First-principles data

[r²SCAN] NaCl-type thorium monoantimonide: flat-surface solar absorptance = 56 %, −Re(ε)/Im(ε) at a wavelength of 250 nm = 0.00, power reflection coefficient at 250 nm = 31 %, light transmittance τv of a layer of thickness 10 nm under daylight illumination = 51 %, reflectance contrast between polarisations at 250 nm = 0 points, Ep,mid/Ep,max of the three principal plasma energies = 1
[r²SCAN+rVV10] NbSnSb (space group No. 69): flat-surface solar absorptance = 48 %, −Re(ε)/Im(ε) at a wavelength of 633 nm = 0.00, power reflection coefficient at 633 nm = 50 %
[r²SCAN] Th₇P₈ (space group No. 225): flat-surface solar absorptance = 63 %, −Re(ε)/Im(ε) at a wavelength of 633 nm = 0.00, power reflection coefficient at 633 nm = 29 %, light transmittance τv of a layer of thickness 10 nm under daylight illumination = 50 %, reflectance contrast between polarisations at 633 nm = 0 points, Ep,mid/Ep,max of the three principal plasma energies = 1
[r²SCAN] PtCdSb (space group No. 216): flat-surface solar absorptance = 42 %, −Re(ε)/Im(ε) at a wavelength of 633 nm = 0.00, power reflection coefficient at 633 nm = 39 %, light transmittance τv of a layer of thickness 10 nm under daylight illumination = 35 %
[r²SCAN+rVV10] Zr5Te4 (space group I4/m): flat-surface solar absorptance = 50 %, −Re(ε)/Im(ε) at a wavelength of 633 nm = 0.05, power reflection coefficient at 633 nm = 48 %, light transmittance τv of a layer of thickness 10 nm under daylight illumination = 40 %, reflectance contrast between polarisations at 633 nm = 11 points, ⟨ε2^inter⟩ (λ = 800–2500 nm) = 30.6
[r²SCAN] BaThTe₂ (space group No. 194): flat-surface solar absorptance = 58 %, light transmittance τv of a layer of thickness 200 nm under daylight illumination = 1 %
[r²SCAN] Ba₂Ca₂Hg (space group No. 139): flat-surface solar absorptance = 35 %, −Re(ε)/Im(ε) at a wavelength of 555 nm = 0.86, power reflection coefficient at 555 nm = 55 %, light transmittance τv of a layer of thickness 10 nm under daylight illumination = 55 %, reflectance contrast between polarisations at 555 nm = 12 points, Ep,mid/Ep,max of the three principal plasma energies = 1
[r²SCAN+rVV10] SrZrP₂ (space group No. 166): flat-surface solar absorptance = 59 %, −Re(ε)/Im(ε) at a wavelength of 633 nm = 0.00, power reflection coefficient at 633 nm = 43 %, light transmittance τv of a layer of thickness 10 nm under daylight illumination = 42 %, reflectance contrast between polarisations at 633 nm = 17 points, Ep,mid/Ep,max of the three principal plasma energies = 1
[r²SCAN] Ta₃Si₂ (space group No. 127): flat-surface solar absorptance = 42 %, −Re(ε)/Im(ε) at a wavelength of 633 nm = 0.03, power reflection coefficient at 633 nm = 56 %, reflectance contrast between polarisations at 633 nm = 0 points, Ep,mid/Ep,max of the three principal plasma energies = 1